Compound, System, Theory, "Mean formation energy per adsorbate (0.8 per nm², against SiH4(g) and H2(g)) [eV]", "Mean formation energy per adsorbate (5.0 per nm², against SiH4(g) and H2(g)) [eV]", "Mean formation energy per adsorbate (5.8 per nm², against SiH4(g) and H2(g)) [eV]"
SiH3 adsorbed on Mo(111), periodic surface cell of 1.2 square nanometres, rev-vdW-DF2, -2.60, -2.92, -2.94